Task: estimate the GGA-PBE result for the (1 0 0) face of theta-Al₂O₃ (11.6 Å thick layer).
Answer: electron affinity (EA) 2.62 eV
Measurements on Al2O3 (phase not stated) find an electron affinity of 1 eV.

Task: estimate the r²SCAN+SOC result for the (1 0 1) face of Na₂Au (space group No. 140) (8.7 Å thick layer).
Answer: computed energy band gap 0.00 eV

Task: estimate the PBE0@PBE result for a two-dimensional crystal of ordered In₀.₅Ga₀.₅Se (space group No. 160) (N = 2 layers) (remark: doubtful).
Answer: electron affinity (EA) 3.83 eV

Q: What does GGA-PBE give for ordered Mg₀.₇₅Zn₀.₂₅Te (space group No. 215)?
A: The cell volume per atom is 33.2 A^3/atom.

Q: What does PET-OMat-S (machine-learned potential) give for the (11-20) surface of trigonal BaSi2 (space group P-3m1) (8.1 Å film)?
A: The surface energy per unit area is 0.45 J m-2.

Q: What does WC give for a (110)-oriented slab of CoPt (roughly 11 Å in thickness, outermost Pt sites occupied by Si)?
A: The density of states within about 0.2 eV of the Fermi energy is 1.215 states/eV per atom and the highest spin magnetic moment among all atomic sites is 1.735 μ_B.

Task: estimate the r²SCAN result for V_{Mo}⁰ in TaMoC₂ (space group No. 187) (36-site supercell).
Answer: density of states within about 0.4 eV of the Fermi energy 0.427 states/eV per atom

Q: What does GGA-PBE give for B2 CoTi?
A: The net magnetization is 0.43 μB per atom.